Computed values

## conversion of adsorbed CH3CH2C(O)CHCCHCHCH and adsorbed oxygen into adsorbed CH3CHC(O)CHCCHCHCH and adsorbed OH on Ru(0001)
rev-vdW-DF2 results
remark: the barrier may be too low, as DFT didn't follow the whole path
C-H separation at the saddle point for the dissociating bond: 1.58 Å
d(H–O) at the transition state for the incipient bond: 1.11 Å
absolute value of the transition-state imaginary frequency, frozen slab: 543 1/cm
q_Bader(ads) at the TS: -1.82 e
ZPE(TS) − ZPE(reactant state): -0.13 eV